Calculated properties

With HSE06, we obtain for lithium-site lead in ferroelectric lithium niobate (remark: spin-orbit coupling matters here, and is left out; the host's gap is unsure) a (3+/+) transition level above the valence band of 2.63 eV and a (3+/+) transition level below the conduction band of 2.50 eV.